Crystal & Functional & VBM of the film relative to the substrate [eV] & CBM of the film relative to the substrate [eV] \\
\hline
film of TlCl(100) (Pm-3m) on Cu3VS4(100) (P-43m) & r²SCAN+rVV10 with HSE06 band edges & -0.408 & -0.145 \\
film of SrF2(110) (Fm-3m) on BaTi2O5(10-1) (C2) & r²SCAN+rVV10 with HSE06 band edges & -2.82 & 2.68 \\
film of CdSe(10-10) (P6_3mc) on SrMg2Bi2(0001) (P-3m1) & r²SCAN+rVV10 with HSE06 band edges & -1.41 & -0.517 \\
film of Cu2HgSiTe4(103) (I-42m) on Ba3Nb2O8(01-15) (R-3m) & r²SCAN+rVV10 with HSE06 band edges & 3.00 & -2.50 \\
film of Co3O4(110) (Fd-3m) on SnO2(100) (P4_2/mnm) & r²SCAN+rVV10 with HSE06 band edges & 1.20 & 1.55 \\
film of AlN(0001)A (P6_3mc) on SrMg2N2(0001) (P-3m1) & r²SCAN+rVV10 with HSE06 band edges & -1.85 & 0.847 \\
film of LuTaO4(11-1) (P2/c) on Rb2PtS2(011) (Immm) & r²SCAN+rVV10 with HSE06 band edges & -3.61 & -0.312 \\
film of In2Si2O7(110) (C2/m) on LaSeF(10-10) (P6_3/mmc) & r²SCAN+rVV10 with HSE06 band edges & -2.27 & 0.0626 \\
film of Ga2AsP(112) (P-4m2) [zincblende (110)] on Y2O3(110) (Ia-3) & r²SCAN+rVV10 with HSE06 band edges & 3.56 & -0.363 \\
I-42d CdGeAs2(100) on F-43m InP(100), fit 2 & r²SCAN+rVV10 with HSE06 band edges & 0.489 & -0.439 \\
film of CdS(10-10) (P6_3mc) on KLaTe2(10-14) (R-3m) & r²SCAN+rVV10 with HSE06 band edges & -0.942 & -0.709 \\
film of InSb(100) (F-43m) on GeTe(100) (Fm-3m) & r²SCAN+rVV10 with HSE06 band edges & -0.131 & -0.324 \\